DFT results

RPBE run on Cl at the Cu site of the metastable Σ5 (310)[001] symmetric tilt boundary in θ-phase CuAl2, area per solute atom of 0.91 nm² (remark: not checked against measurements; a lower structure may exist; the solute relaxes over 1 Å off that site) finished: segregation energy from a substitutional site in bulk CuAl2 (negative if bound) (most stable site) = -1.66 eV
r²SCAN run on Cl substituting for Cu at the coincidence interface of Al-terminated θ-CuAl2(001) with O-terminated α-quartz SiO2(0001), one solute atom per 1.08 nm², matched at 3:5 surface cells, rotated by 15°, SiO2 strained by 3.5% and -0.4% (remark: not checked against measurements; an idealized interface, with no sites tried inside the SiO2; the partner has distorted; a lower structure may exist; the solute relaxes over 1 Å off that site) finished: segregation energy from a substitutional site in bulk CuAl2 (negative if bound) (most stable site) = -3.33 eV
r²SCAN+rVV10 run on S substituting for Cu at the coincidence interface of Al-terminated θ-CuAl2(001) with two sheets of graphene, one solute atom per 1.08 nm², matched at 3:20 surface cells, rotated by 15°, graphene strained by 3.5% and -0.4% (remark: not checked against measurements; an idealized interface, with no sites tried inside the graphene; the solute relaxes over 1 Å off that site) finished: segregation energy from a substitutional site in bulk CuAl2 (negative if bound) (most stable site) = -1.82 eV